First-principles data

We ran PET-MAD-S 1.6 (machine-learned potential) on AcGaF6 (R-3m) and found that its G_Hill is 52.14 GPa, its VRH Young's modulus is 134.4 GPa, its elastic stiffness constant C11 is 178.4 GPa, its elastic stiffness constant C12 is 70.83 GPa, its elastic stiffness constant C13 is 56.77 GPa and its elastic stiffness constant C33 is 230.7 GPa.

We ran PBEsol on In2Ga3AsSb4 (Imm2) and found that its G_Hill is 26.09 GPa, its VRH Young's modulus is 66.64 GPa, its isotropic Poisson ratio (VRH) is 0.277, its empirical Vickers hardness estimate is 3.940 GPa, its polycrystalline longitudinal sound velocity is 3.884 km/s and its aggregate shear-wave velocity VS is 2.157 km/s.

We ran PET-MAD-S 1.6 (machine-learned potential) on Al3GaSe6 (Cm) and found that its G_Hill is 18.21 GPa, its VRH Young's modulus is 45.03 GPa, its highest Γ-point phonon frequency of the simulation cell is 444.0 cm⁻¹, its excess enthalpy over a mechanical mixture of I41md Ga2Se3 and I41md Al2Se3 is 0.585 meV/atom, its isotropic Poisson ratio (VRH) is 0.237 and its polycrystalline longitudinal sound velocity is 3.765 km/s.

We ran MEAM (force field) on Ti5Co7 (P-3m1) and found that its G_Hill is 75.11 GPa, its VRH Young's modulus is 197.6 GPa, its elastic stiffness constant C11 is 306.5 GPa, its elastic stiffness constant C12 is 132.6 GPa, its elastic stiffness constant C13 is 110.1 GPa and its elastic stiffness constant C33 is 287.8 GPa.

We ran PET-OMat-S (machine-learned potential) on CuAuB2S4 (P1) and found that its G_Hill is 29.21 GPa, its VRH Young's modulus is 74.30 GPa, its highest Γ-point phonon frequency of the simulation cell is 839.0 cm⁻¹, its excess enthalpy over a mechanical mixture of P21 CuBS2 and P21 AuBS2 is 9.782 meV/atom, its isotropic Poisson ratio (VRH) is 0.272 and its polycrystalline longitudinal sound velocity is 4.334 km/s.

We ran PET-OMAD-S (machine-learned potential) on Zr5In3 (Cmmm) and found that its G_Hill is 42.65 GPa, its VRH Young's modulus is 111.3 GPa and its isotropic Poisson ratio (VRH) is 0.304.

We ran SevenNet-0 (machine-learned potential) on Ta7Mo (I4/mmm) and found that its G_Hill is 17.89 GPa, its VRH Young's modulus is 52.16 GPa, its elastic stiffness constant C11 is 226.7 GPa, its elastic stiffness constant C12 is 199.8 GPa, its elastic stiffness constant C13 is 187.8 GPa and its elastic stiffness constant C33 is 242.0 GPa.

We ran PET-OMat-S (machine-learned potential) on HfPdNiAl (P6_3mc) and found that its G_Hill is 55.51 GPa, its VRH Young's modulus is 148.0 GPa, its elastic stiffness constant C11 is 226.6 GPa, its elastic stiffness constant C12 is 120.1 GPa, its elastic stiffness constant C13 is 98.68 GPa and its elastic stiffness constant C33 is 239.4 GPa.